{"formula": "gas-phase addition W((CH3)3CN)2(N(CH3)2)2 + SiH2Cl2 → W(SiH2ClNC(CH3)3)((CH3)3CN)(N(CH3)2)2Cl", "xc": "transition-state theory with Eckart tunneling on PBE0-D3(BJ)//ωB97X-D3(BJ)", "remark": "not checked against measurements; may be far slower at low pressure", "log10 of the rate constant in cm³ molecule⁻¹ s⁻¹ (100 °C, high-pressure limit)": -21.2, "log10 of the rate constant in cm³ molecule⁻¹ s⁻¹ (200 °C, high-pressure limit)": -20.3, "log10 of the rate constant in cm³ molecule⁻¹ s⁻¹ (300 °C, high-pressure limit)": -19.6, "log10 of the rate constant in cm³ molecule⁻¹ s⁻¹ (400 °C, high-pressure limit)": -19.1}